Simulation summary

Cr8Co6PdPt (space group P2/m), on the lattice of Ti8Co6PdPt
functional: r2SCAN
density of states within about 0.4 eV of the Fermi energy: 1.110 states/eV per atom
electron spin polarization in an energy window around EF: 67.50 %
VRH shear modulus G: 56.35 GPa
Young's modulus (Voigt–Reuss–Hill average): 139.6 GPa
highest spin moment of any atom: 2.759 μ_B
ν (Hill average): 0.238

MgCd2Hg2Se5 (space group R3m, #160)
functional: PBEsol
volume per atom: 28 Å³/atom

C10H6Ga2F4N4 (space group C2/m, #12), under uniaxial strain of -1.5% in the [001] direction
functional: rVV10
remark: doubtful
hole effective mass (harmonic mean over directions): 2.332 m0

FeCoRuGe (space group P3m1), P3m1 order with 67% unlike pairs
functional: HSE06
remark: doubtful: it includes the strain energy of another functional's geometry
formation energy: -0.4 eV atom⁻¹